{"compound": "TaPtSi", "space_group": "Pnma", "method": "r2SCAN", "density of states within about 0.4 eV of the Fermi level [states/eV per atom]": 0.480}
{"compound": "Y7In2Se3", "space_group": "C2/m", "system": "biaxial ε∥ = +3%, (001) plane", "method": "PBEsol", "remark": "doubtful: the average over energy may be far from the value at the Fermi level itself, and can even change the other way", "density of states within about 0.4 eV of the Fermi level [states/eV per atom]": 0.854}
{"compound": "Y2HfTaZn12", "space_group": "P-6m2", "method": "rSCAN", "density of states within about 0.4 eV of the Fermi level [states/eV per atom]": 0.393}
{"compound": "Ni4ZnO8", "space_group": "R-3m", "method": "PBEsol", "density of states within about 0.4 eV of the Fermi level [states/eV per atom]": 0.540, "spin polarisation near the Fermi level [%]": 17.86, "largest spin moment on one atom [μB]": 1.278}
{"compound": "La4FeCuCo2Ge8", "space_group": "Cm", "system": "7.5 GPa", "method": "HSE06", "density of states within about 0.4 eV of the Fermi level [states/eV per atom]": 0.293}
{"compound": "Pu3Ga", "space_group": "P4mm", "method": "rMS-RPBEl", "density of states within about 0.4 eV of the Fermi level [states/eV per atom]": 2.451, "largest spin moment on one atom [μB]": 3.988}
{"compound": "Zr2TiPt4Si4", "space_group": "Immm", "method": "HSE06", "density of states within about 0.4 eV of the Fermi level [states/eV per atom]": 0.192}
{"compound": "Ag5Te2Se", "space_group": "C2/c", "system": "biaxial ε∥ = -1.2%, (001) plane", "method": "LDA", "remark": "doubtful: the average over energy may be far from the value at the Fermi level itself, and can even change the other way", "density of states within about 0.4 eV of the Fermi level [states/eV per atom]": 0.356}
{"compound": "CsMnFeO6", "space_group": "P-31m", "method": "BEEF-vdW", "remark": "not the ground state", "density of states within about 0.4 eV of the Fermi level [states/eV per atom]": 0.425, "spin polarisation near the Fermi level [%]": 63.70, "largest spin moment on one atom [μB]": 1.824}
{"compound": "Mg4Co8Al3Si", "space_group": "Pm-3m", "system": "at the lattice parameters of Mg4Rh8Al3Si", "method": "r2SCAN", "remark": "doubtful", "density of states within about 0.4 eV of the Fermi level [states/eV per atom]": 0.596}
{"compound": "Ba6Zn2HgIn3", "space_group": "Immm", "method": "rev-vdW-DF2", "density of states within about 0.4 eV of the Fermi level [states/eV per atom]": 0.759}
{"compound": "Mn2Co2Al7", "space_group": "C2/m", "method": "mBEEF", "density of states within about 0.4 eV of the Fermi level [states/eV per atom]": 0.375, "spin polarisation near the Fermi level [%]": -18.25, "largest spin moment on one atom [μB]": 2.648}
{"compound": "MgIr2O6", "space_group": "P42/mnm", "method": "LDA", "density of states within about 0.4 eV of the Fermi level [states/eV per atom]": 0.510}
{"compound": "CrCoPt6", "space_group": "P4mm", "method": "r2SCAN", "density of states within about 0.4 eV of the Fermi level [states/eV per atom]": 0.990, "largest spin moment on one atom [μB]": 3.254}
{"compound": "MgMnIr2", "space_group": "R-3m", "method": "HSE06", "density of states within about 0.4 eV of the Fermi level [states/eV per atom]": 0.322, "largest spin moment on one atom [μB]": 4.069}
{"compound": "Cu2ZnSnS3Se", "space_group": "Cc", "system": "biaxial ε∥ = +3%, (001) plane", "method": "r2SCAN", "density of states within about 0.4 eV of the Fermi level [states/eV per atom]": 0.296, "energy relative to the unstrained cell [meV/atom]": 11.70, "mean in-plane stress, positive in tension [GPa]": 3.117}